Task: estimate the PBEsol ΔSCF on r²SCAN+rVV10 geometries result for a C atom (in C8H23OSb2Si2; bonded to 3 H and Si; one of 6 alike) of the adsorbed product of the step O-Sb(OEt)2* + Sb(SiMe3)3 → O-Sb(OEt)(Sb(SiMe3)2)* + SiMe3(OEt) (earlier: Sb(OEt)3 binds at O-H and loses OEt as EtOH) on SiO2(101) (α-cristobalite, single SiOH: 4.9 nm⁻²) (surface concentration Γ = 0.61 nm⁻²) (remark: its lab check passed, but had no case like this; the product may have lower forms; less sure, as electrons probably drifted into a level that the hole pulls down).
Answer: BE(C 1s) relative to E_vac of the surface prior to adsorption (single-line experimental calibration) 289.86 eV